* CCl3F3Si [C2/m]: HSE06+D3 shortest distance from Cl to its first shell of neighbours 2.008 Å, longest distance from Cl to its first shell of neighbours 2.009 Å
* C6Cl4O2 [P2_1/c, No. 14]: HSE06+D3 shortest distance from Cl to its first shell of neighbours 1.683 Å, longest distance from Cl to its first shell of neighbours 1.685 Å
* C10H22Cl4Se2Sn [C2/c, No. 15]: HSE06+D3 shortest distance from Cl to its first shell of neighbours 2.397 Å, longest distance from Cl to its first shell of neighbours 3.169 Å
* C7H4Cl2O [P21]: r2SCAN+D3(BJ) shortest distance from Cl to its first shell of neighbours 1.722 Å, longest distance from Cl to its first shell of neighbours 1.723 Å
* RhTeCl [C2/m, No. 12]: HSE06+D3 shortest distance from Cl to its first shell of neighbours 2.503 Å, longest distance from Cl to its first shell of neighbours 2.519 Å
* BClBrI [P21/m]: HSE06+D3 shortest distance from Cl to its first shell of neighbours 1.728 Å, longest distance from Cl to its first shell of neighbours 1.728 Å
* C8H2Cl4O4 [C2/m, No. 12]: HSE06+D3 shortest distance from Cl to its first shell of neighbours 1.701 Å, longest distance from Cl to its first shell of neighbours 1.701 Å